First-principles data

## CH₃C(O)CHC(CH₂)O* → CH₂C(O)CHC(CH₂)O* + H* on Ru(0001)
r2SCAN+rVV10//rev-vdW-DF2 results
remark: the same calculation in rev-vdW-DF2 missed its lab check
ETS − EIS, with the adsorbed reactant as initial state: 0.18 eV

## MoO₂Cl₂* → MoOCl₂* + O* on Mo(111)
RPBE//rev-vdW-DF2 results
remark: it probably has a faster way to split
ETS − EIS, with the adsorbed reactant as initial state: 0.38 eV
apparent activation energy relative to the gas-phase reactant: -3.88 eV

## dissociation of adsorbed CH₃CH₂CH₃ into adsorbed CH₃CH₂CH₂ and H on the Al/Rh-terminated RhAl(110) surface
RPBE//rev-vdW-DF2 results
remark: the reactant is unbound in this method, so this means little
ETS − EIS, with the adsorbed reactant as initial state: 1.07 eV

## bond cleavage in Ta(NH)F₃* yielding TaNF₃* + H* on ε-TaN(101̄1) terminated by N atoms
r2SCAN+rVV10//rev-vdW-DF2 results
remark: the same calculation in rev-vdW-DF2 missed its lab check
ETS − EIS, with the adsorbed reactant as initial state: 0.92 eV

## the reaction Al(CH3CH(CH2)CH3)3* → Al(CH3CH(CH2)CH3)2* + CH3CH(CH2)CH3* on Al-terminated γ-TiAl(110)
optB88-vdW//rev-vdW-DF2 results
remark: the same calculation in rev-vdW-DF2 missed its lab check
ETS − EIS, with the adsorbed reactant as initial state: 0.02 eV
apparent activation energy relative to the gas-phase reactant: -1.16 eV

## scission of SiF₃I* into SiF₂I* and F* on the (100) face of the δ phase of Ni₂Si terminated by Ni (axes b < a < c)
optB88-vdW//rev-vdW-DF2 results
remark: the same calculation in rev-vdW-DF2 missed its lab check; DFT didn't follow the whole path
ETS − EIS, with the adsorbed reactant as initial state: 0.85 eV
apparent activation energy relative to the gas-phase reactant: 0.01 eV

## CH₃CNHCH* → CH₃CNHC* + H* on Rh(111)
RPBE//rev-vdW-DF2 results
ETS − EIS, with the adsorbed reactant as initial state: 0.75 eV

## dissociation of adsorbed CH₃NH into adsorbed CH₂NH and H on the Hf/N-terminated HfN(100) surface
optB88-vdW//rev-vdW-DF2 results
remark: the same calculation in rev-vdW-DF2 missed its lab check; the program warned about an electronic state
ETS − EIS, with the adsorbed reactant as initial state: 0.80 eV

## the reaction cyclo[CH2CHCHCHCHCH]* → C6H6* + H* on Si-terminated tetragonal MoSi2(112)
optB88-vdW//rev-vdW-DF2 results
remark: the same calculation in rev-vdW-DF2 missed its lab check
ETS − EIS, with the adsorbed reactant as initial state: 0.73 eV

## dissociation of adsorbed TiCl into adsorbed Ti and Cl atoms on the Si-terminated (021) surface of C49-TiSi₂ (lattice constants a < c < b)
r2SCAN+rVV10//rev-vdW-DF2 results
remark: the same calculation in rev-vdW-DF2 missed its lab check; the surface itself rearranges
ETS − EIS, with the adsorbed reactant as initial state: 1.35 eV

## the reaction SiCl2CH3* → SiClCH3* + Cl* on Si-terminated IrSi(011) (axes b < a < c)
r2SCAN+rVV10//rev-vdW-DF2 results
remark: the same calculation in rev-vdW-DF2 missed its lab check
ETS − EIS, with the adsorbed reactant as initial state: 0.03 eV

## F atom transfer from adsorbed SiF₃I to the Si-terminated NiSi₂(111) surface, leaving SiF₂I*
r2SCAN+rVV10//rev-vdW-DF2 results
remark: the same calculation in rev-vdW-DF2 missed its lab check; the path may rise further; only an estimate, as no saddle converged
ETS − EIS, with the adsorbed reactant as initial state: 0.53 eV
apparent activation energy relative to the gas-phase reactant: 0.17 eV